zinc-blende BeSe (space group F-43m)
functional: GW (G0W0 from PBE)
calculated band gap: 3.82 eV
experiment: band gap 4.3 eV (adamantine, 300 K)

magnesite (MgCO3) (space group R-3c)
functional: MS2
calculated band gap: 5.60 eV

B2NP (space group P3m1), +1.5% biaxial strain in the (0001) plane
functional: GW (G0W0 from PBE)
calculated band gap: 1.51 eV

layered LiCoO2 (space group R-3m)
functional: PBEsol+U
calculated band gap: 2.40 eV